Computed values

Crystal; Symmetry; System; Method; Remark; ΔE_f [eV atom⁻¹]
ScY2AlO6; R3; -; GGA-PBE; -; -3.3
RuCoNi; I4mm, No. 107; -; SCAN; doubtful: it includes the strain energy of another functional's geometry; 0.2
Cd3SeTe2; P63mc; -; PET-OMAD-S+D3(BJ) (machine-learned potential); -; -0.3
YPb2NbO6; Amm2, No. 38; -; vdW-DF; doubtful: it includes the strain energy of another functional's geometry; -2.5
ordered Si0.375Ge0.625; Cm, No. 8; -; GGA-PBEsol; -; 0.0
LiBiHf2O6; Fm-3m, No. 225; -; LDA; -; -2.8
La2CdGa; Amm2, No. 38; -; GGA-PBE; -; -0.4
Ba2NiMoS6; Fm-3m, No. 225; -; AM05; doubtful: it includes the strain energy of another functional's geometry; -0.9
TaWS3Te; P3m1, No. 156; -; PBE+D3(BJ); -; -0.8
Ti3Co3Ge2Si; P-6, No. 174; -; GGA-PBEsol; -; -0.7
In2Cd3SnO8; Cm, No. 8; -; LDA; doubtful: it includes the strain energy of another functional's geometry; -1.5
ordered W0.5Mo0.5SSe; -; 2D form; GGA-PBE; -; -0.7